Simulation summary

According to RPA@r2SCAN, VAl (Cmmm) has a formation energy per atom of -0.25 eV atom⁻¹.

According to RPA@PBEsol, MnRhPtIn (F$\bar{4}$3m) (remark: doubtful: it includes the strain energy of another functional's geometry) has a formation energy per atom of -0.53 eV atom⁻¹.

Experimentally, unstrained Mg2Si (antifluorite, Fm-3m) has a band gap of 0.77 eV (0 K, indirect). At the HSE06 hybrid DFT level, cubic Mg$_2$Si ((110) in-plane biaxial strain of +1.5%) shows a computed band gap of 0.49 eV.

According to r2SCAN meta-GGA, RhCu2Al2 (P3m1) has a formation energy per atom of -0.39 eV atom⁻¹.

At the DFT-LDA level, Sr2PtAu3 (R-3m) shows a mean density of states in a window of roughly ±0.2 eV centred on E$_F$ of 0.503 states/eV per atom.

According to MACE-MPA-0 (machine-learned potential), Ni2Ag2SnSb (P4mm) has an average volume per atom of 17.5 A^3/atom.

According to AM05, half-Heusler ZrRuTe has a computed E$_g$^dir of 1.211 eV.

According to r2SCAN meta-GGA, LaCuTe$_2$ (Pmma) has a ρ$_{calc}$ of 5.696 g/cm³, a mean nearest-neighbor separation of 2.830 Å, an a-axis lattice constant of 6.442 Å, a lattice parameter b of 6.399 Å, a c lattice constant of 6.472 Å and a first-shell ⟨d⟩ at the Te site of 2.975 Å.

At the r2SCAN meta-GGA level, MgCd$_3$Te$_4$ (Pmm2) ([001], [010] shear strain component = +3.6%) shows a strain energy E$_s$ of 2.752 meV per atom and a shearing stress of 0.702 GPa.

According to PET-OMat-S (machine-learned potential), CaBe5P4 (P-3m1) has a min. optical phonon freq. at Γ (imag. as negative) of -199.5 cm^-1.

According to DFT (PBEsol), In$_2$SnO$_5$ (Cmcm) has a computed band gap of 1.34 eV.

At the r2SCAN-L level, ScAlSn (Cmcm) shows a formation energy per atom of -0.39 eV atom⁻¹.

At the DFT (PBEsol) level, ZnTe (F$\bar{4}$3m) ([110], [001] shear strain component = +3%) shows a min. optical phonon freq. at Γ (imag. as negative) of 179.2 cm^-1.

At the r2SCAN meta-GGA level, Ag$_2$ZnCd (I$\bar{4}$m2) shows a mean density of states in a window of roughly ±0.2 eV centred on E$_F$ of 0.234 states/eV per atom, a ⟨v$_F$⟩ of 13.14 10⁵ m/s, a Drude plasma energy ħω_p averaged over directions of 8.426 eV, a basal-plane Drude plasma energy ħω_p of 8.985 eV, a Drude plasma energy ħω_p along the c axis of 7.178 eV and a direction-averaged ρλ of 10.09 10⁻¹⁶ Ω m².

According to vdW-DF2, 1T-PtSe2 (P-3m1) (+1% uniaxial strain along [11-20]) (remark: without LO-TO splitting) has a highest Γ-point phonon frequency of 197 cm^-1.

According to r2SCAN meta-GGA, Zr$_4$Co$_4$ZnAg (C2/m) has a formation energy per atom of -0.18 eV atom⁻¹.

Experimentally, unstrained TiO2 (brookite, Pbca) has a static permittivity of 80 (natural mineral sample). According to DFT (PBEsol), brookite TiO$_2$ (+0.8% strain applied along the [001] axis) has a static relative permittivity of 65.0.

According to HSE06 hybrid DFT, Lu2O2Te (P-3m1) (+0.5% biaxial strain in the (10-10) plane) has an average volume per atom of 18.1 A^3/atom.

At the HSE06 hybrid DFT level, MgZrRuRh (F$\bar{4}$3m) shows a compression modulus of 166 GPa.

According to DFT (PBEsol), Cd$_4$Se$_3$Te (R3m) (remark: without LO-TO splitting) has a highest Γ-point phonon frequency of 192 cm^-1.

At the r2SCAN meta-GGA level, KTlTeSe$_4$ (Cm) ((001) in-plane biaxial strain of +1.6%) shows an a-axis lattice constant of 10.85 Å, a lattice parameter b of 8.663 Å, a c lattice constant of 5.152 Å, a ρ$_{calc}$ of 5.235 g/cm³, a mean nearest-neighbor separation of 2.730 Å and a distance from thallium to the closest atom in its first coordination shell of 3.311 Å.

At the HSE06 hybrid DFT level, Cd3HgSe2Te2 (P3m1) shows a computed band gap of 0.65 eV.

According to DFT (PBEsol), Li$_2$CdGeS$_2$Te$_2$ (Fmm2) has a compression modulus of 33 GPa.

According to HSE06 hybrid DFT, Ti$_3$Al (Pmmn) has a mean density of states in a window of roughly ±0.2 eV centred on E$_F$ of 0.528 states/eV per atom.